Simulation summary

RPBE//rev-vdW-DF2 gives the dissociation of Co(CH3N(CH2)CH2CH2N(CH3)CH3)Cl2* into CoCl2* and CH3N(CH2)CH2CH2N(CH3)CH3* on Al/Co-terminated CoAl(110) (remark: this method puts whole depositions too far uphill) a reaction energy (each species adsorbed separately) of 0.11 eV.
optB88-vdW//rev-vdW-DF2 predicts that the reaction CH3CH2CH2CH2* → CH3CH2CH2CH* + H* on Ru(0001) (remark: not checked against measurements) has a reaction energy (each species adsorbed separately) of -0.35 eV.
optB88-vdW//rev-vdW-DF2 predicts that I atom transfer from adsorbed SiBr2I to the Si-terminated C54-TiSi2(111) surface, leaving SiBr2* (remark: not checked against measurements) has a reaction energy (each species adsorbed separately) of -0.14 eV.
RPBE//rev-vdW-DF2 gives breakdown of CCHO already adsorbed on iridium (111) into HCO* and adsorbed C (remark: not checked against measurements) a reaction energy (each species adsorbed separately) of 0.20 eV.
rev-vdW-DF2 predicts that *CHC(O)CC(C)O → *CC(O)CC(C)O + *H over Mo(321) (remark: not checked against measurements) has a reaction energy (each species adsorbed separately) of 0.08 eV.
HSE06-D3(BJ)//r2SCAN+rVV10 with a ωB97M-V cluster correction predicts that the etch step (*O)3Si(CH3) + HF(g) + NH3(g) → (*O)2SiF(CH3) + *OH + NH3(g) (HF breaking the Si-O back bond, with NH3 as the proton's relay) on a-SiO2 surface at a coverage of 4.1 Si-CH3 nm⁻² (Si site, reactant r(Si-O) = 1.61, 1.64, 1.66 Å and r(Si-C) = 1.84 Å, rupture of the 1.66 Å bond, A_cell = 1.45 nm²) (remark: not checked against measurements; may include the release of crowding strain; one patch of a glass that a learned potential made; one site of one small amorphous model) has a reaction energy (from the separated reactants to the separated products) of -1.56 eV and a reaction energy (from the separated reactants to the adsorbed products, before desorption) of -2.25 eV.
rev-vdW-DF2 predicts that *OCHNCHO → *OCHNCO + *H over Cu(111) (remark: not checked against measurements) has a reaction energy (each species adsorbed separately) of 0.93 eV.
r2SCAN+rVV10//rev-vdW-DF2 gives the reaction TiCpNCl3* → TiCpNCl2* + Cl* on N/Ti-terminated TiN(100) (remark: this method puts whole depositions too far uphill) a reaction energy (each species adsorbed separately) of -0.02 eV.
RPBE//rev-vdW-DF2 gives the reaction NH2N* → NHN* + H* on Mo/N-terminated β-Mo2N(001) (remark: not checked against measurements) a reaction energy (each species adsorbed separately) of -0.58 eV.
r2SCAN+rVV10//rev-vdW-DF2 predicts that the reaction SiBrCl2* → SiCl2* + Br* on Si-terminated hexagonal MoSi2(10-11) (remark: not checked against measurements; the surface itself rearranges) has a reaction energy (each species adsorbed separately) of -1.09 eV.
HSE06-D3(BJ)//r2SCAN+rVV10 gives the reaction [C5H7O2]* + Mo(MeCp)(CO)2(NO) → [C5H7O2]Mo(MeCp)(CO)(NO)* + CO (Mo(MeCp)(CO)2(NO) = dicarbonyl(methylcyclopentadienyl)(nitrosyl)molybdenum) at a full inhibitor layer of acetylacetone (enol) (bound by Hacac + NH2* → C5H7O2* + NH3; 3.4 per nm²), less one molecule per cell, on amorphous Si3N4 with 4.3×10¹⁴ cm⁻² NH2 and 4.3×10¹⁴ cm⁻² NH (lateral cell area: 1.16 nm²) (remark: not checked against measurements; its edge-sharing tetrahedra may be unusually reactive; one patch of a glass that a learned potential made; the slab has a lower form) a reaction energy (from the separated reactants to the adsorbed products) of 0.31 eV and a reaction energy (from the separated reactants to the separated products) of 0.55 eV.
RPBE//rev-vdW-DF2 gives the reaction SiH2I2* → SiH2I* + I* on Si-terminated PtSi(011) (axes b < a < c) precovered with 6.3 Cl per nm² (simulation cell of 1.58 nm² in the surface plane) (remark: not checked against measurements; the surface itself rearranges) a reaction energy (each species adsorbed separately) of 1.77 eV.
RPBE//rev-vdW-DF2 predicts that the reaction Ta(N(CH3)2)4(NH3)* → Ta(N(CH3)2)4* + NH3* on N-terminated ε-TaN(10-11) (remark: this method puts whole depositions too far uphill) has a reaction energy (each species adsorbed separately) of -1.95 eV.
rev-vdW-DF2//r2SCAN+rVV10 predicts that the reaction O-H* + HfCp2Me2 → O-Hf(C5H5)Me2* + CpH (HfCp2Me2 = bis(cyclopentadienyl)dimethylhafnium) at a full inhibitor layer of butanethiol (bound by BuSH + OH* → C4H9S* + H2O; 3.3 per nm²) on amorphous HfO2 with 6.7 OH per nm² (1.19 nm² cell) (remark: not checked against measurements; a surface atom is drawn up, over an unknown barrier; one patch of a glass that a learned potential made; the separated products may be too high) has a reaction energy (from the separated reactants to the separated products) of 0.83 eV.
optB88-vdW//r2SCAN+rVV10 predicts that the reaction O-H* + Ru(tmm)(CO)3 → O-Ru(CO)3(tmm·H)* (Ru(tmm)(CO)3 = tricarbonyl(trimethylenemethane)ruthenium) at a full inhibitor layer of trimethoxy(propyl)silane (bound by Si(nPr)(OMe)3 + H* → SiC5H13O2* + CH4O; 1.6 per nm²) on amorphous Ta2O5 surface with an OH density of 4.7 nm⁻² (lateral cell area: 1.27 nm²) (remark: not checked against measurements; one patch of a glass that a learned potential made; the slab has a lower form) has a reaction energy (from the separated reactants to the adsorbed products) of -0.78 eV.